Calculated properties

r²SCAN+rVV10 predicts that SiF₄/a-InGaZnO₄, clean amorphous surface (non-dissociative adsorption, θ = 0.86 nm⁻²) (remark: one small patch, and a learned potential made the glass) has a total Bader charge summed over the adsorbate atoms, net of nuclear charge of 0.01 e and an E_vac(after adsorption) − E_vac(before adsorption) of 0.50 eV.